Computed values

ordered ZnS0.75Se0.25(010) surface in Cm, d_slab = 9.6 Å by PBE0@PBE → electron affinity 2.84 eV